Simulation summary

Formula & System & Theory & Remark & Result \\
\hline
a-HfO2/a-InGaZn4O7 interface with a nearby oxygen vacancy & 0.8 Å into the amorphous HfO2 from interface 2, total charge +2, reaction: H in the O vacancy + H on a nearby anion → the vacancy + H2 & HISS & one path at one site in one model; the products have a lower arrangement; not checked against measurements & reverse reaction barrier 0.14 eV \\
gas-phase ion-pair formation e⁻ + SeMeBr → SeBr⁻ + CH3⁺ + e⁻ & - & CCSD(T)//ωB97X-D3(BJ) & not checked against measurements & minimum energy thermochemically required for the reaction at 0 K 9.89 eV \\
wurtzite AlN co-doped with Zn (12.5% of cation sites) and Hf (12.5% of cation sites) & unstressed, disorder represented by a single Al36Zn6Hf6N48 quasirandom cell & r²SCAN+rVV10 & this method missed its lab check & ε_∞ perpendicular to c 4.83; high-frequency relative permittivity ε_∞ along c 5.10 \\
anatase (titania) & N(O)-N(O), lowest-energy configuration for each charge state & DFT (r2SCAN) & the pair may not be bound; not checked against measurements & lowest diagonal component of the elastic dipole tensor in its principal axes, for charge state -2 and a Fermi level at the valence band edge (positive if it swells the crystal) 1.0 eV; second-largest principal value of the elastic dipole tensor P_ij at q = -2 with the Fermi level at the valence band edge (positive sign for expansion) 9.4 eV; maximum principal elastic dipole, charge -2, E_F − E_VBM = 0 (positive for expansion) 9.6 eV \\
gas-phase dissociation Ir(C5Me5)(C2H4) → Ir(C2H4) + C5Me5 & - & r²SCAN-D4//ωB97X-D3(BJ) & not checked against measurements & BDE at 0 K 3.99 eV \\
amorphous 1:3:2 indium-gallium-zinc oxide & O atom (bonded to 2 In, 1 Ga and 1 Zn; 3.51 Å from the defect) at interstitial H (charge -1; as H on metal; nearest metals In at 1.7 Å, Zn at 1.9 Å, Ga at 2.3 Å, Ga at 2.9 Å and In at 3.3 Å) & LAK on r²SCAN geometries & such values missed their lab check; a learned potential made the glass; usually not the lowest form at this charge & C_Q(¹⁷O) -2.67 MHz \\
Ag (fcc) Σ=3 asymmetric tilt boundary, GB planes (771)/(113), rotation axis [1-10] & - & DFT (r2SCAN) & - & largest cavity radius, center to nearest nucleus 2.18 Å \\
Si-Si bond cleavage in SiH2(SiH3)-SiH3 (a cluster model of silicon) by F⁻ in aqueous solution & 3 extra explicit H2O, [etchant] = 1 M, associative pathway & PBE0-D3(BJ)/SMD//B3LYP-D4 & this method missed its lab check; the change with temperature is unreliable; rough, as its top isn't a saddle & per-bond log10 TST rate (rate in s⁻¹) for 1 M etchant at T = 80 °C -4.5 \\